{"compound": "tetragonal Pd₂ScSi₂", "space_group": "P4/nmm, #129", "method": "r²SCAN", "mean Bader charge on scandium atoms [e]": 1.65, "mean Bader charge on palladium atoms [e]": -1.20, "mean Bader charge on silicon atoms [e]": 0.38}